- C in Fd-3m, Si on C's site at the intrinsic stacking fault on (111), charge 0: r2SCAN (VASP) V_rel (far from the fault) 9.0 Å³
- antipolar o-ZrO2 (Pbca) with 3.12% Sr cation substitution compensated by 1.56% vacancies on the O sublattice, +3% biaxial strain relative to the polar phase's (001) plane, lowest-energy orientation for this phase, one Zr31SrO63 SQS cell: DFT (r2SCAN) (remark: not checked against measurements) pseudocubic lattice parameter, shortest axis 4.939 Å, second-longest pseudocubic lattice parameter 5.230 Å, longest pseudocubic lattice constant 5.456 Å
- free pair of neutral rubidium and cadmium atoms, lowest electronic state found, classical scattering, repulsive part of the potential, vs. center-of-mass energy: scalar-relativistic LDA (remark: not checked against measurements) momentum-transport cross section for collisions at 100 eV 4.97 Å², momentum-transport cross section for collisions at 300 eV 3.11 Å², momentum-transport cross section for collisions at 1000 eV 1.76 Å², momentum-transport cross section for collisions at 3000 eV 0.921 Å²
- Rh(CH2CHCH2)2* + H* → Rh(CH2CHCH2)* + CH3CHCH2* on Rh(111): optB88-vdW//rev-vdW-DF2 (remark: this method puts whole depositions too far uphill) energy change of the surface reaction, each species adsorbed on its own 0.13 eV
- amorphous InGaZnO4, In atom (neighbours O at 2.03, 2.16, 2.22 and 2.32 Å; H at 1.89 and 2.45 Å; nearest metal In at 3.13 Å; 1.89 Å from the defect) at an O vacancy holding two H (charge 0; as two H on metals; the missing O was bonded to 2 In and 1 Zn; nearest metals In at 2.0 Å, In at 2.4 Å, Zn at 3.2 Å, Ga at 3.3 Å and Ga at 3.6 Å): HSE06 on r2SCAN geometries (remark: such values missed their lab check, which had only other elements; a learned potential made the glass) ¹¹⁵In NQCC (C_Q) -357 MHz, η (EFG) 0.39
- nitrogen incorporated in place of oxygen in an amorphous In-Zn-O network (In-to-Zn ratio of 1 to 3), Fermi level at the conduction band edge, reference states ½N2 and ½O2, oxygen site with original nearest neighbors Zn (2.02 Å) and In (2.11, 2.11, 2.45 Å): HISS (remark: a learned potential made the glass; not checked against measurements, and a related check on crystals missed; a single hole may be bound too weakly; one site in one model) E_form, charge state 0 4.71 eV
- 3C-SiC in F-43m, Sn on C's site: DD-RSH-CAM maximum stable charge state 3 e, lowest stable charge state 0.00 e
- NiSi in Pnma, Rh on Si's site: r2SCAN + defect scattering theory (remark: not checked against measurements) average residual resistivity per at.% over crystal directions, dilute limit 23.9 μΩ cm per at.%, dρ_0,a/dc (c → 0) 15.7 μΩ cm per at.%, Δρ0,b/c in the dilute limit 22.2 μΩ cm per at.%, c-axis residual resistivity per atomic percent in the dilute limit 34.0 μΩ cm per at.%
- otherwise hydrogen-covered silicon (110) face, band of the twist of SiH2 bonded to two Si (mixed with the rock of SiH3 bonded to Si; one mode per cell) at the reacting site after the step Si2H6(g) → Si2H5* + H* (at two bonded surface atoms (bare Si and bare Si)), 1.3 nm² surface cell: rev-vdW-DF2 (remark: the product may have lower forms) harmonic normal-mode frequency 681 cm^-1
- α-quartz SiO2, nearest-neighbor F_O–V_Si pair, charge -2, spin 1/2, about C1 symmetry, nucleus: O with 2 Si at 1.61 to 1.65 Å, 2.64 Å from the atom with the most spin: r2SCAN on HSE06 geometries (remark: HSE06, which gave the structure, may spread the hole too far) CQ(¹⁷O) -5.41 MHz, net spin within the atom's Voronoi cell 0.016 electrons
- C_i at the asymmetric 22° GB (10 -9 -1 7)/(5 -11 6 7), hcp Ru, site ranked 53 of 101 by stability with a machine-learned interatomic potential (1 = most stable), 0.84 solute atoms/nm²: DFT (PBEsol) (remark: not checked against measurements) binding energy relative to the solute's most stable bulk Ru site, negative when bound -0.75 eV
- Σ49 (853)[-111] symmetric tilt grain boundary in fcc Ir: PBEsol + Landauer transport (remark: the same calculation in r2SCAN missed its lab check) RA 0.666 fΩ m², average probability of electron reflection 57.3 %, conductance per area from the Landauer formula 0.8603 ×10¹⁵ S/m²